Simulation summary

r2SCAN+rVV10 gives the reaction AlMe2(OiPr) → AlMe(OiPr)* + Me* (dissociative adsorption) on bare Al(111) (1.10 nm² cell) a transition-state interatomic distance of the Al–C bond broken in the reaction of 2.88 Å and a lower bound on the imaginary frequency of the transition state of 93 cm-1.